DFT results

We ran r2SCAN on a Ga atom (bonded to 4 O; 3.73 Å from the defect) at an O vacancy (charge 0; the missing O was bonded to 2 Ga and 2 Zn; nearest metals Ga at 1.5 Å, Ga at 1.6 Å, Zn at 2.5 Å, Zn at 3.3 Å and Zn at 3.6 Å) in amorphous InGaZnO<sub>4</sub> with a low mass density of 5.24 g cm⁻³ (remark: not checked against measurements; a learned potential made the glass; with the core hole its sign may differ) and found that its initial-state contribution to the Ga 1s binding energy shift from the average over Ga atoms in the defect-free film is -0.50 eV and its change in the atom's initial-state Ga 1s binding energy on introducing the defect is -0.18 eV.